Relaxed structures from a DFT study of Co on Al's site at the threading edge (a-type) dislocation in AlN (P63mc)

They can include metastable forms and reference structures, such as a clean host or a free molecule. Learned potentials proposed many of the starting structures, and made any amorphous part.

The defect in the dipole's cell (Al339CoN340, net moment 4 μB), relaxed in r2SCAN:
680
Lattice="26.4386 0 -0.0002 1.6211 26.9622 -0.0001 0 0 9.9566" pbc="T T T"
Al 26.266 19.385 0
Co 24.541 22.068 0.058
N 6.076 8.889 1.842
N 8.925 9.114 1.822
N 22.109 16.19 1.836
N 20.72 18.921 1.826
N 24.432 21.994 1.843
N 18.998 0.131 1.9
N 22.256 0.155 1.9
N 15.714 0.253 1.9
N 25.581 0.322 1.897
N 12.394 0.448 1.897
N 2.457 0.492 1.896
N 5.772 0.658 1.9
N 9.068 0.693 1.904
N 17.418 2.837 1.897
N 20.63 2.799 1.895
N 23.857 2.851 1.896
N 0.696 2.995 1.895
N 14.164 2.97 1.9
N 4.005 3.174 1.898
N 10.84 3.19 1.892
N 7.378 3.387 1.909
N 19.075 5.487 1.89
N 22.22 5.484 1.89
N 15.935 5.574 1.892
N 25.389 5.565 1.892
N 2.151 5.728 1.895
N 12.784 5.741 1.884
N 5.381 5.965 1.902
N 8.545 6.451 1.889
N 17.613 8.232 1.883
N 20.653 8.172 1.882
N 23.702 8.213 1.882
N 14.605 8.38 1.885
N 26.727 8.352 1.882
N 3.247 8.575 1.876
N 11.649 8.563 1.879
N 19.163 10.902 1.874
N 22.149 10.885 1.874
N 25.119 11.005 1.876
N 16.21 11.054 1.879
N 1.602 11.239 1.878
N 13.286 11.257 1.88
N 4.499 11.488 1.867
N 10.445 11.593 1.862
N 7.424 11.681 1.853
N 20.651 13.557 1.862
N 23.604 13.635 1.866
N 17.727 13.715 1.871
N 14.821 13.947 1.879
N 26.495 13.917 1.879
N 2.98 14.128 1.875
N 11.928 14.198 1.873
N 5.929 14.3 1.869
N 8.942 14.319 1.869
N 19.224 16.339 1.856
N 16.351 16.626 1.877
N 24.943 16.597 1.881
N 1.453 16.78 1.878
N 13.434 16.845 1.878
N 4.42 16.941 1.877
N 7.435 17.009 1.876
N 10.454 16.977 1.877
N 17.965 19.279 1.871
N 23.278 19.27 1.884
N 26.276 19.409 1.878
N 15.035 19.49 1.879
N 2.842 19.569 1.882
N 12.026 19.627 1.881
N 5.9 19.669 1.882
N 8.971 19.689 1.882
N 20.313 21.746 1.901
N 16.995 22.023 1.893
N 27.539 22.134 1.891
N 13.776 22.219 1.891
N 4.269 22.273 1.889
N 7.437 22.347 1.89
N 10.599 22.329 1.89
N 22.255 24.382 1.91
N 18.901 24.494 1.904
N 25.652 24.627 1.903
N 15.565 24.72 1.897
N 2.525 24.797 1.894
N 5.797 24.942 1.894
N 12.275 24.923 1.897
N 9.041 25.003 1.896
Al 22.11 17.904 2.447
Al 21.643 20.431 2.449
Al 19.017 1.944 2.476
Al 22.248 1.966 2.475
Al 15.768 2.053 2.478
Al 25.528 2.111 2.477
Al 12.479 2.224 2.484
Al 2.389 2.28 2.477
Al 5.726 2.466 2.475
Al 9.073 2.521 2.478
Al 17.484 4.637 2.48
Al 20.645 4.598 2.478
Al 23.821 4.65 2.478
Al 0.592 4.785 2.478
Al 14.329 4.762 2.485
Al 3.833 4.963 2.476
Al 7.167 5.215 2.471
Al 19.116 7.282 2.48
Al 22.189 7.279 2.48
Al 16.062 7.372 2.484
Al 25.26 7.36 2.481
Al 1.855 7.515 2.482
Al 13.049 7.531 2.492
Al 4.807 7.727 2.479
Al 10.047 7.813 2.491
Al 7.576 8.06 2.455
Al 17.646 10.022 2.48
Al 20.652 9.959 2.478
Al 23.667 10.002 2.479
Al 26.649 10.147 2.48
Al 14.683 10.179 2.481
Al 3.138 10.372 2.476
Al 11.745 10.391 2.473
Al 6.023 10.643 2.472
Al 8.91 10.799 2.47
Al 19.152 12.677 2.476
Al 22.147 12.659 2.475
Al 16.21 12.846 2.477
Al 25.121 12.789 2.478
Al 1.586 13.039 2.476
Al 13.295 13.065 2.475
Al 4.503 13.263 2.476
Al 10.408 13.347 2.479
Al 7.437 13.424 2.477
Al 20.634 15.31 2.47
Al 23.625 15.4 2.475
Al 17.713 15.496 2.473
Al 14.825 15.749 2.476
Al 26.48 15.72 2.476
Al 2.98 15.912 2.478
Al 11.911 15.975 2.479
Al 5.942 16.068 2.478
Al 8.937 16.088 2.478
Al 19.256 18.1 2.465
Al 16.432 18.425 2.475
Al 24.83 18.419 2.471
Al 1.383 18.562 2.479
Al 13.492 18.632 2.477
Al 4.395 18.721 2.477
Al 7.439 18.788 2.477
Al 10.483 18.757 2.477
Al 18.519 21.009 2.457
Al 26.016 21.167 2.455
Al 2.723 21.348 2.472
Al 15.319 21.261 2.467
Al 12.155 21.409 2.472
Al 5.869 21.453 2.474
Al 9.01 21.473 2.474
Al 20.533 23.554 2.469
Al 24.017 23.71 2.455
Al 17.169 23.802 2.471
Al 27.359 23.911 2.468
Al 13.872 24.007 2.472
Al 4.195 24.058 2.472
Al 7.429 24.138 2.474
Al 10.638 24.12 2.474
Al 22.248 26.227 2.472
Al 18.953 26.306 2.473
Al 25.579 26.412 2.471
Al 15.634 26.509 2.476
Al 2.459 26.581 2.475
Al 5.767 26.737 2.474
Al 12.305 26.724 2.474
Al 9.045 26.808 2.473
Al 11.31 4.837 2.579
N 7.527 8.028 4.317
N 6.021 10.626 4.345
N 8.901 10.777 4.324
N 7.44 13.408 4.35
N 20.627 15.284 4.343
N 22.121 17.85 4.307
N 19.265 18.083 4.332
N 19.018 1.959 4.386
N 22.251 1.986 4.385
N 15.765 2.076 4.387
N 25.527 2.137 4.383
N 2.386 2.307 4.385
N 12.466 2.264 4.389
N 5.727 2.493 4.393
N 9.077 2.551 4.399
N 17.485 4.645 4.381
N 20.646 4.607 4.38
N 23.82 4.662 4.379
N 0.585 4.799 4.379
N 14.321 4.777 4.382
N 11.181 4.95 4.357
N 3.82 4.975 4.382
N 7.151 5.218 4.391
N 19.115 7.278 4.373
N 22.188 7.277 4.372
N 16.065 7.362 4.373
N 25.254 7.355 4.371
N 1.837 7.501 4.367
N 13.063 7.513 4.37
N 4.77 7.7 4.359
N 10.079 7.727 4.366
N 20.65 9.949 4.366
N 17.638 10.008 4.367
N 23.671 9.99 4.366
N 26.657 10.128 4.366
N 14.676 10.159 4.369
N 3.143 10.35 4.365
N 11.737 10.359 4.37
N 22.151 12.644 4.359
N 19.14 12.659 4.359
N 16.195 12.825 4.365
N 25.14 12.766 4.363
N 1.601 13.017 4.367
N 13.279 13.04 4.369
N 4.514 13.247 4.36
N 10.393 13.326 4.355
N 23.647 15.368 4.351
N 17.703 15.477 4.357
N 14.813 15.726 4.368
N 26.495 15.696 4.367
N 2.99 15.899 4.367
N 11.9 15.958 4.365
N 5.948 16.058 4.362
N 8.934 16.077 4.362
N 16.44 18.404 4.366
N 24.846 18.382 4.365
N 1.377 18.56 4.373
N 13.494 18.62 4.371
N 4.395 18.718 4.371
N 7.44 18.785 4.37
N 10.483 18.752 4.37
N 21.713 20.518 4.377
N 18.548 21.019 4.39
N 25.984 21.184 4.362
N 15.332 21.266 4.384
N 2.711 21.356 4.379
N 12.16 21.415 4.38
N 5.866 21.461 4.379
N 9.012 21.48 4.378
N 20.541 23.579 4.396
N 24.013 23.722 4.37
N 17.173 23.826 4.388
N 27.353 23.933 4.385
N 13.873 24.028 4.386
N 4.193 24.078 4.384
N 10.638 24.136 4.383
N 7.43 24.155 4.383
N 22.253 26.243 4.392
N 18.952 26.331 4.39
N 25.577 26.444 4.383
N 15.631 26.538 4.387
N 2.458 26.61 4.385
N 5.768 26.762 4.387
N 9.046 26.83 4.389
N 12.303 26.751 4.39
Al 12.761 5.741 4.946
Al 5.355 5.974 4.945
Al 8.505 6.522 4.93
Al 8.906 9.065 4.94
Al 20.771 18.9 4.945
Al 18.997 0.154 4.963
Al 22.259 0.186 4.965
Al 15.712 0.279 4.963
Al 25.583 0.356 4.966
Al 2.457 0.522 4.965
Al 12.392 0.48 4.962
Al 5.772 0.682 4.962
Al 9.065 0.712 4.961
Al 20.632 2.816 4.964
Al 17.419 2.853 4.963
Al 23.859 2.874 4.962
Al 0.694 3.021 4.962
Al 14.164 2.991 4.957
Al 3.999 3.198 4.96
Al 10.841 3.248 4.951
Al 7.371 3.41 4.957
Al 19.076 5.493 4.964
Al 22.22 5.493 4.963
Al 15.937 5.578 4.962
Al 25.384 5.575 4.961
Al 2.138 5.736 4.956
Al 17.611 8.226 4.967
Al 20.652 8.17 4.967
Al 23.702 8.21 4.966
Al 26.725 8.343 4.966
Al 14.605 8.369 4.968
Al 11.636 8.534 4.962
Al 3.238 8.556 4.964
Al 6.067 8.867 4.953
Al 19.157 10.89 4.968
Al 22.151 10.874 4.968
Al 16.199 11.038 4.967
Al 25.129 10.989 4.968
Al 1.613 11.218 4.965
Al 13.272 11.234 4.966
Al 4.509 11.469 4.963
Al 10.421 11.561 4.963
Al 7.428 11.657 4.96
Al 20.646 13.54 4.967
Al 23.618 13.614 4.968
Al 17.715 13.699 4.965
Al 14.805 13.923 4.965
Al 26.511 13.892 4.964
Al 2.994 14.109 4.966
Al 11.908 14.174 4.967
Al 5.939 14.283 4.965
Al 8.936 14.303 4.964
Al 22.114 16.166 4.96
Al 19.226 16.324 4.961
Al 16.344 16.602 4.965
Al 24.953 16.559 4.964
Al 1.459 16.764 4.971
Al 13.425 16.825 4.968
Al 4.427 16.929 4.969
Al 7.437 17 4.967
Al 10.45 16.964 4.968
Al 23.248 19.136 4.99
Al 17.999 19.252 4.969
Al 26.254 19.396 4.98
Al 15.051 19.473 4.971
Al 2.838 19.562 4.974
Al 12.032 19.619 4.97
Al 5.9 19.667 4.969
Al 8.973 19.686 4.968
Al 20.331 21.752 4.962
Al 17.008 22.032 4.965
Al 13.782 22.227 4.966
Al 27.536 22.151 4.973
Al 4.264 22.284 4.969
Al 10.602 22.336 4.966
Al 7.437 22.356 4.967
Al 22.246 24.415 4.966
Al 18.899 24.521 4.964
Al 15.565 24.744 4.965
Al 25.668 24.676 4.974
Al 2.527 24.825 4.968
Al 12.273 24.941 4.964
Al 5.798 24.963 4.966
Al 9.041 25.019 4.964
Al 24.509 22.086 5.069
N 6.076 8.889 6.82
N 8.925 9.114 6.8
N 4.499 11.488 6.845
N 10.445 11.593 6.84
N 7.424 11.681 6.831
N 20.65 13.556 6.84
N 23.605 13.634 6.845
N 17.727 13.716 6.85
N 5.929 14.3 6.847
N 8.942 14.319 6.847
N 22.107 16.187 6.815
N 19.225 16.341 6.835
N 20.723 18.927 6.802
N 17.965 19.279 6.849
N 24.39 21.976 6.843
N 18.999 0.131 6.878
N 22.257 0.157 6.88
N 15.715 0.253 6.878
N 25.58 0.323 6.875
N 12.394 0.448 6.875
N 2.456 0.492 6.874
N 5.772 0.658 6.878
N 9.068 0.692 6.882
N 17.418 2.836 6.875
N 20.63 2.799 6.873
N 23.856 2.852 6.874
N 0.696 2.996 6.874
N 14.164 2.97 6.878
N 4.005 3.174 6.876
N 10.84 3.19 6.87
N 7.378 3.387 6.887
N 19.075 5.487 6.869
N 22.22 5.484 6.868
N 15.935 5.574 6.87
N 25.389 5.565 6.87
N 2.151 5.728 6.873
N 12.784 5.741 6.862
N 5.381 5.965 6.88
N 8.545 6.451 6.867
N 17.613 8.232 6.862
N 20.653 8.172 6.86
N 23.702 8.213 6.86
N 14.605 8.38 6.863
N 26.727 8.352 6.86
N 3.247 8.575 6.854
N 11.649 8.563 6.857
N 19.163 10.901 6.852
N 22.149 10.884 6.852
N 25.119 11.005 6.854
N 16.21 11.054 6.857
N 1.602 11.239 6.856
N 13.286 11.257 6.858
N 14.821 13.947 6.857
N 26.496 13.915 6.858
N 2.98 14.129 6.853
N 11.928 14.198 6.852
N 16.351 16.626 6.855
N 24.946 16.591 6.86
N 1.452 16.781 6.856
N 13.434 16.845 6.856
N 4.42 16.942 6.855
N 7.435 17.009 6.854
N 10.454 16.977 6.855
N 23.278 19.229 6.86
N 26.27 19.413 6.854
N 15.035 19.49 6.857
N 2.84 19.569 6.861
N 12.026 19.626 6.86
N 5.899 19.669 6.861
N 8.971 19.689 6.86
N 20.315 21.748 6.879
N 16.996 22.022 6.871
N 27.529 22.132 6.862
N 13.776 22.219 6.869
N 4.265 22.272 6.867
N 7.436 22.347 6.868
N 10.599 22.328 6.868
N 22.254 24.383 6.884
N 18.901 24.494 6.882
N 25.655 24.632 6.875
N 15.565 24.719 6.875
N 2.525 24.797 6.872
N 5.797 24.942 6.873
N 12.275 24.923 6.875
N 9.04 25.003 6.874
Al 7.167 5.215 7.449
Al 7.576 8.06 7.434
Al 6.023 10.643 7.45
Al 8.91 10.799 7.448
Al 20.632 15.309 7.449
Al 22.104 17.898 7.437
Al 19.258 18.103 7.441
Al 21.666 20.44 7.429
Al 18.522 21.01 7.437
Al 25.969 21.183 7.431
Al 15.32 21.261 7.445
Al 20.536 23.555 7.447
Al 24.017 23.667 7.445
Al 17.169 23.802 7.449
Al 27.356 23.908 7.446
Al 13.872 24.007 7.45
Al 19.018 1.943 7.454
Al 22.249 1.966 7.455
Al 15.768 2.053 7.456
Al 25.527 2.111 7.456
Al 12.479 2.224 7.462
Al 2.389 2.28 7.455
Al 5.726 2.466 7.453
Al 9.073 2.521 7.457
Al 17.484 4.637 7.458
Al 20.645 4.599 7.457
Al 23.821 4.65 7.456
Al 0.592 4.785 7.457
Al 14.329 4.762 7.464
Al 3.833 4.963 7.455
Al 19.115 7.282 7.459
Al 22.189 7.279 7.458
Al 16.062 7.371 7.462
Al 25.26 7.36 7.459
Al 1.855 7.515 7.461
Al 13.049 7.531 7.47
Al 4.807 7.727 7.457
Al 10.047 7.813 7.47
Al 17.646 10.022 7.458
Al 20.652 9.959 7.457
Al 23.667 10.002 7.457
Al 26.649 10.146 7.458
Al 14.683 10.179 7.459
Al 3.138 10.372 7.454
Al 11.745 10.391 7.452
Al 19.151 12.677 7.454
Al 22.147 12.659 7.453
Al 16.21 12.847 7.455
Al 25.121 12.789 7.456
Al 1.587 13.039 7.455
Al 13.295 13.065 7.453
Al 4.503 13.263 7.454
Al 10.408 13.347 7.457
Al 7.437 13.424 7.456
Al 23.625 15.399 7.453
Al 17.714 15.497 7.452
Al 14.825 15.749 7.454
Al 26.482 15.718 7.456
Al 2.98 15.913 7.456
Al 11.911 15.975 7.457
Al 5.942 16.068 7.457
Al 8.937 16.088 7.457
Al 16.433 18.425 7.454
Al 24.834 18.413 7.457
Al 1.377 18.567 7.456
Al 13.492 18.632 7.455
Al 4.394 18.722 7.456
Al 7.439 18.788 7.455
Al 10.483 18.757 7.455
Al 2.713 21.35 7.451
Al 12.155 21.409 7.451
Al 5.867 21.453 7.452
Al 9.01 21.473 7.452
Al 4.194 24.057 7.451
Al 7.429 24.138 7.452
Al 10.638 24.12 7.452
Al 22.25 26.222 7.452
Al 18.954 26.306 7.451
Al 25.578 26.407 7.458
Al 15.635 26.509 7.454
Al 2.458 26.581 7.453
Al 5.766 26.736 7.452
Al 12.305 26.724 7.452
Al 9.045 26.808 7.451
Al 11.31 4.837 7.557
N 11.181 4.95 9.336
N 25.254 7.355 9.349
N 1.837 7.501 9.345
N 13.063 7.513 9.348
N 4.77 7.7 9.338
N 10.079 7.727 9.345
N 7.527 8.028 9.296
N 20.65 9.949 9.344
N 17.638 10.008 9.345
N 23.671 9.99 9.344
N 26.657 10.128 9.345
N 14.676 10.159 9.347
N 3.142 10.35 9.343
N 11.737 10.359 9.349
N 6.021 10.626 9.323
N 8.901 10.777 9.302
N 22.152 12.644 9.337
N 19.141 12.66 9.337
N 16.195 12.825 9.343
N 25.14 12.766 9.341
N 1.601 13.017 9.346
N 13.279 13.04 9.347
N 4.514 13.246 9.338
N 10.393 13.326 9.333
N 7.44 13.408 9.328
N 20.629 15.287 9.322
N 23.647 15.368 9.329
N 17.702 15.476 9.335
N 14.813 15.726 9.346
N 26.493 15.698 9.348
N 2.992 15.896 9.345
N 11.9 15.958 9.343
N 5.949 16.057 9.341
N 8.934 16.077 9.34
N 22.135 17.86 9.298
N 19.263 18.079 9.309
N 16.439 18.404 9.344
N 13.494 18.62 9.349
N 4.398 18.716 9.35
N 7.441 18.785 9.349
N 10.483 18.752 9.349
N 26.06 21.154 9.334
N 19.016 1.961 9.365
N 22.251 1.982 9.364
N 15.764 2.076 9.365
N 25.527 2.135 9.362
N 2.386 2.307 9.363
N 12.466 2.264 9.368
N 5.727 2.493 9.371
N 9.077 2.551 9.377
N 17.485 4.645 9.359
N 20.646 4.606 9.358
N 23.82 4.661 9.358
N 0.585 4.798 9.358
N 14.321 4.777 9.36
N 3.82 4.975 9.36
N 7.151 5.218 9.369
N 19.116 7.278 9.351
N 22.188 7.277 9.35
N 16.065 7.362 9.351
N 24.844 18.39 9.35
N 1.387 18.55 9.35
N 21.673 20.502 9.351
N 18.539 21.02 9.369
N 15.329 21.267 9.362
N 2.724 21.357 9.358
N 12.16 21.415 9.358
N 5.871 21.461 9.357
N 9.013 21.48 9.356
N 20.535 23.579 9.377
N 17.171 23.826 9.366
N 23.991 23.781 9.356
N 27.359 23.933 9.363
N 13.872 24.028 9.364
N 4.195 24.079 9.363
N 10.639 24.136 9.362
N 7.431 24.155 9.362
N 22.244 26.249 9.372
N 18.95 26.331 9.368
N 25.582 26.434 9.368
N 15.63 26.539 9.366
N 2.46 26.611 9.363
N 5.769 26.763 9.365
N 9.046 26.831 9.367
N 12.303 26.751 9.368
Al 18.994 0.156 9.94
Al 22.26 0.178 9.939
Al 15.711 0.279 9.941
Al 25.582 0.35 9.943
Al 2.457 0.522 9.942
Al 12.392 0.481 9.94
Al 5.772 0.683 9.94
Al 9.065 0.712 9.939
Al 20.632 2.814 9.942
Al 17.418 2.854 9.941
Al 23.859 2.872 9.94
Al 0.693 3.019 9.94
Al 14.164 2.991 9.936
Al 3.999 3.199 9.938
Al 10.84 3.248 9.929
Al 7.371 3.41 9.936
Al 19.077 5.493 9.942
Al 22.22 5.492 9.942
Al 15.937 5.578 9.94
Al 25.384 5.575 9.939
Al 2.138 5.736 9.934
Al 12.76 5.741 9.924
Al 5.355 5.974 9.924
Al 8.506 6.522 9.908
Al 17.611 8.226 9.945
Al 20.652 8.17 9.945
Al 23.702 8.21 9.944
Al 26.724 8.343 9.944
Al 14.605 8.37 9.947
Al 11.636 8.534 9.94
Al 3.238 8.556 9.943
Al 6.067 8.867 9.931
Al 8.906 9.065 9.918
Al 19.157 10.89 9.946
Al 22.151 10.874 9.946
Al 16.199 11.038 9.946
Al 25.129 10.99 9.946
Al 1.612 11.218 9.943
Al 13.273 11.234 9.944
Al 4.509 11.468 9.941
Al 10.421 11.561 9.941
Al 7.428 11.656 9.938
Al 20.647 13.542 9.945
Al 23.618 13.616 9.946
Al 17.714 13.698 9.944
Al 14.806 13.923 9.944
Al 26.51 13.893 9.942
Al 2.995 14.108 9.945
Al 11.908 14.173 9.945
Al 5.939 14.283 9.943
Al 8.937 14.303 9.942
Al 22.117 16.172 9.937
Al 19.225 16.323 9.939
Al 16.345 16.602 9.943
Al 24.948 16.567 9.94
Al 1.461 16.759 9.948
Al 13.425 16.824 9.947
Al 4.428 16.928 9.947
Al 7.437 17 9.945
Al 10.45 16.964 9.946
Al 20.77 18.897 9.92
Al 23.246 19.204 9.949
Al 17.998 19.252 9.945
Al 15.051 19.473 9.949
Al 2.841 19.563 9.949
Al 12.032 19.619 9.948
Al 5.901 19.667 9.947
Al 8.974 19.686 9.947
Al 20.326 21.746 9.933
Al 17.005 22.032 9.943
Al 13.781 22.227 9.945
Al 4.27 22.285 9.946
Al 10.602 22.336 9.945
Al 7.439 22.356 9.945
Al 22.239 24.417 9.941
Al 18.897 24.52 9.941
Al 25.654 24.644 9.948
Al 15.565 24.744 9.943
Al 2.527 24.826 9.944
Al 12.273 24.941 9.943
Al 5.799 24.963 9.944
Al 9.041 25.019 9.943
Al 27.547 22.153 9.95
